1. pristine TiN(100), reaction [C4H3S]* + Mo(CO)6 → [C4H3S]Mo(CO)5* + CO at a full inhibitor layer of thiophene (bound by thiophene → C4H3S* + ½ H2; 3.9 per nm²), less one molecule per cell,, in-plane cell area 1.78 nm², pressure of the gas 10 Pa: transition-state theory on rev-vdW-DF2//r2SCAN+rVV10 (remark: not checked against measurements; from a constrained structure, not a true saddle; with estimated vibrations) log₁₀ of the net reaction rate per surface site (s⁻¹) at 150 °C, side reactions ignored -15.1, log₁₀ of the net reaction rate per surface site (s⁻¹) at 250 °C, side reactions ignored -12.6, log₁₀ of the net reaction rate per surface site (s⁻¹) at 350 °C, side reactions ignored -10.9
2. non-crystalline Al2O3 with 7.2 surface OH groups per square nanometer, reaction MoCl5 → MoCl4* + Cl* at a full inhibitor layer of FC6H4NH2 (bound by FC6H4NH2 + OH* → C6H5NF* + H2O; 3.6 per nm²), less one molecule per cell,, in-plane cell area 1.11 nm², pressure of the gas 10 Pa: transition-state theory on r2SCAN+rVV10 (remark: not checked against measurements; an unconfirmed saddle; in the adsorbed product the ligand only bridges to the surface; one patch of a glass that a learned potential made; the product can fall back, so it assumes a further step that takes 1 s; the slab has a lower form; with estimated vibrations) log₁₀ of the net reaction rate per surface site (s⁻¹) at 250 °C, side reactions ignored 1.5, log₁₀ of the net reaction rate per surface site (s⁻¹) at 400 °C, side reactions ignored -1.8, log₁₀ of the net reaction rate per surface site (s⁻¹) at 550 °C, side reactions ignored -4.0
3. clean Ru(0001), reaction Ru(acac)3 → Ru(acac)2* + acac* (Ru(acac)3 = tris(acetylacetonato)ruthenium) at a full inhibitor layer of (dimethylamino)trimethylsilane (bound by SiMe3(NMe2) → SiC5H14N* + ½ H2; 1.9 per nm²), less one molecule per cell,, in-plane cell area 1.57 nm², pressure of the gas 10 Pa: transition-state theory on rev-vdW-DF2//r2SCAN+rVV10 (remark: not checked against measurements; the product can fall back, so it assumes a further step that takes 1 s; with estimated vibrations) log₁₀ of the net reaction rate per surface site (s⁻¹) at 150 °C, side reactions ignored -1.8, log₁₀ of the net reaction rate per surface site (s⁻¹) at 250 °C, side reactions ignored -2.9, log₁₀ of the net reaction rate per surface site (s⁻¹) at 350 °C, side reactions ignored -4.3
4. amorphous HfO2 with 6.7 OH per nm², reaction SiH3(nBu) → SiH2(nBu)* + H* (with one of the surface's OH pulled off it and onto the Si in the product's settled form, so that the unit has no bond to the surface; SiH3(nBu) = butylsilane), 1.19 nm² cell, gas at 10 Pa: transition-state theory on rev-vdW-DF2//r2SCAN+rVV10 (remark: this method missed its lab check on sticking probabilities; a product has no bond to the surface, and might desorb; one patch of a glass that a learned potential made; the product can fall back, so it assumes a further step that takes 1 s; with estimated vibrations) log₁₀ of the net reaction rate per surface site (s⁻¹) at 150 °C, side reactions ignored -13.7, log₁₀ of the net reaction rate per surface site (s⁻¹) at 250 °C, side reactions ignored -14.0, log₁₀ of the net reaction rate per surface site (s⁻¹) at 350 °C, side reactions ignored -14.2, log₁₀ of the net reaction rate per surface site (s⁻¹) at 450 °C, side reactions ignored -14.3
5. clean W(110), reaction HfCl4 → HfCl3* + Cl* at a full inhibitor layer of (3-aminopropyl)triethoxysilane (bound by APTES → SiC7H18NO2* + C2H5O*; 1.3 per nm²), less one molecule per cell,, in-plane cell area 1.48 nm², pressure of the gas 10 Pa: transition-state theory on optB88-vdW//r2SCAN+rVV10 (remark: not checked against measurements; the product can fall back, so it assumes a further step that takes 1 s; with estimated vibrations) log₁₀ of the net reaction rate per surface site (s⁻¹) at 150 °C, side reactions ignored -1.9, log₁₀ of the net reaction rate per surface site (s⁻¹) at 250 °C, side reactions ignored -1.5, log₁₀ of the net reaction rate per surface site (s⁻¹) at 350 °C, side reactions ignored -1.2
6. hydroxylated α-cristobalite SiO2(101) (4.9 single silanols/nm²), reaction O-[C3H9Si]* + MoCl5 → O-MoCl4* + [C3H9Si]Cl at a full inhibitor layer of (dimethylamino)trimethylsilane (bound by SiMe3(NMe2) + H* → SiC3H9* + C2H7N; 2.5 per nm²), in-plane cell area 1.63 nm², pressure of the gas 10 Pa: transition-state theory on optB88-vdW//r2SCAN+rVV10 (remark: not checked against measurements; a higher saddle may lie on the way; with estimated vibrations) log₁₀ of the net reaction rate per surface site (s⁻¹) at 250 °C, side reactions ignored -26.4, log₁₀ of the net reaction rate per surface site (s⁻¹) at 400 °C, side reactions ignored -20.9, log₁₀ of the net reaction rate per surface site (s⁻¹) at 550 °C, side reactions ignored -17.5
7. bare Cu(111), reaction [C6H6N]* + Ru(EtCp)(dmpd) → dmpd* + [C6H6N]Ru(EtCp) (Ru(EtCp)(dmpd) = (2,4-dimethylpentadienyl)(ethylcyclopentadienyl)ruthenium) at a full inhibitor layer of aniline (bound by aniline → C6H6N* + ½ H2; 5.4 per nm²), 1.48 nm² cell, gas at 10 Pa: transition-state theory on optB88-vdW//r2SCAN+rVV10 (remark: not checked against measurements; a surface atom is drawn up, over an unknown barrier; from a constrained structure, not a true saddle; the final products' energy is unknown; with estimated vibrations) log₁₀ of the net reaction rate per surface site (s⁻¹) at 150 °C, side reactions ignored -35.2, log₁₀ of the net reaction rate per surface site (s⁻¹) at 250 °C, side reactions ignored -28.7, log₁₀ of the net reaction rate per surface site (s⁻¹) at 350 °C, side reactions ignored -24.3
8. dimerized Si(100)-(2×1) surface saturated with one H atom per dimer atom, reaction Si-H* + Mo(NtBu)2(NMe2)2 → Si-(Mo(NtBu)2(NMe2)2·H)* (Mo(NtBu)2(NMe2)2 = bis(tert-butylimido)bis(dimethylamido)molybdenum), in-plane cell area 2.36 nm², pressure of the gas 10 Pa: transition-state theory on optB88-vdW//r2SCAN+rVV10 (remark: r2SCAN+rVV10 missed its lab check on sticking probabilities; the product can fall back, so it assumes a further step that takes 1 s; with estimated vibrations) log₁₀ of the net reaction rate per surface site (s⁻¹) at 150 °C, side reactions ignored -9.9, log₁₀ of the net reaction rate per surface site (s⁻¹) at 250 °C, side reactions ignored -11.0, log₁₀ of the net reaction rate per surface site (s⁻¹) at 350 °C, side reactions ignored -11.7, log₁₀ of the net reaction rate per surface site (s⁻¹) at 450 °C, side reactions ignored -12.2
9. clean Mo(110), reaction C3H9Si* → CH3* + C2H6Si* at a full inhibitor layer of chlorotrimethylsilane (bound by SiMe3Cl → SiC3H9* + Cl*; 2.0 per nm²), 1.54 nm² periodic slab model: transition-state theory on rev-vdW-DF2//r2SCAN+rVV10 (remark: r2SCAN+rVV10 missed its lab check on layers' densities and losses; faster ways of decomposing weren't searched; the product can fall back, so it assumes a further step that takes 1 s; the products may lie far above their lowest places; with estimated vibrations) log₁₀ of the net reaction rate per surface site (s⁻¹) at 150 °C, side reactions ignored -0.4, log₁₀ of the net reaction rate per surface site (s⁻¹) at 250 °C, side reactions ignored -0.4, log₁₀ of the net reaction rate per surface site (s⁻¹) at 350 °C, side reactions ignored -0.4, log₁₀ of the net reaction rate per surface site (s⁻¹) at 450 °C, side reactions ignored -0.4
10. AlN(0001), with NH2 on three in four of the top Al atoms and NH3 on the rest, carrying the product of N-H* + MoO2(acac)2 → N-MoO(OH)(acac)2*, reaction MoO(OH)(acac)2* + H2 → (MoO(OH)(acac)2·H2)* (with its H-H bond parted), in-plane cell area 1.00 nm², pressure of the gas 10 Pa: transition-state theory on optB88-vdW//r2SCAN+rVV10 (remark: not checked against measurements; its electronic state is in doubt; the path was followed in a higher electronic state; the polar slab has an unscreened field; the precursor's own reaction is doubtful; the product can fall back, so it assumes a further step that takes 1 s; the reference surface relaxed to a lower form; with estimated vibrations) log₁₀ of the net reaction rate per surface site (s⁻¹) at 150 °C, side reactions ignored -15.0, log₁₀ of the net reaction rate per surface site (s⁻¹) at 250 °C, side reactions ignored -13.3, log₁₀ of the net reaction rate per surface site (s⁻¹) at 350 °C, side reactions ignored -12.8, log₁₀ of the net reaction rate per surface site (s⁻¹) at 450 °C, side reactions ignored -12.4
11. β-Si3N4(0001) with 6.0 Si-H and 6.0 NH per nm², reaction Si-H* + HfCp(NMe2)3 → Si-NMe2* + HfH(C5H5)(NMe2)2 (HfCp(NMe2)3 = (cyclopentadienyl)tris(dimethylamido)hafnium), 1.50 nm² cell, gas at 10 Pa: transition-state theory on rev-vdW-DF2//r2SCAN+rVV10 (remark: this method missed its lab check on sticking probabilities; with estimated vibrations) log₁₀ of the net reaction rate per surface site (s⁻¹) at 150 °C, side reactions ignored -19.2, log₁₀ of the net reaction rate per surface site (s⁻¹) at 250 °C, side reactions ignored -16.7, log₁₀ of the net reaction rate per surface site (s⁻¹) at 350 °C, side reactions ignored -14.9, log₁₀ of the net reaction rate per surface site (s⁻¹) at 450 °C, side reactions ignored -13.6
12. Cu2O(100), 5.6 bridging OH per nm², as native-oxide model for Cu, with O-MoOCl3* from MoOCl4 + O-H* → O-MoOCl3* + HCl, reaction MoOCl3* + H2 → MoHCl3(OH)*, in-plane cell area 1.43 nm², pressure of the gas 10 Pa: transition-state theory on rev-vdW-DF2//r2SCAN+rVV10 (remark: not checked against measurements; the precursor's own reaction is doubtful; the product can fall back, so it assumes a further step that takes 1 s; with estimated vibrations) log₁₀ of the net reaction rate per surface site (s⁻¹) at 150 °C, side reactions ignored -20.9, log₁₀ of the net reaction rate per surface site (s⁻¹) at 250 °C, side reactions ignored -19.2, log₁₀ of the net reaction rate per surface site (s⁻¹) at 350 °C, side reactions ignored -18.0, log₁₀ of the net reaction rate per surface site (s⁻¹) at 450 °C, side reactions ignored -17.1